When the etch step (*Si)SiF3 + F(g) → *Si• + SiF4(g) (F• breaking the last Si-Si back bond; once the site has reacted with 2 F2) on Si(100)-(2×1), with one F on each dimer atom (1.18 nm² cell) is calculated with r2SCAN+rVV10, the difference in zero-point vibrational energy between the separated products and the separated reactants is 0.05 eV.
When the reaction Ge2H6(g) → GeH3* + GeH3* (dissociative adsorption) at the two atoms of one dimer (bare Ge and bare Ge) on H-terminated Si₀.₅Ge₀.₅(001)-(2×1) apart from the reaction site, pseudomorphically strained to Si (−2.0%) (2.36 nm² cell) is calculated with r2SCAN+rVV10 (remark: one random arrangement of the alloy; other bonds change too; the product isn't quite the equation's), the zero-point correction to ΔE_rxn, from the separated reactants to the product is -0.03 eV.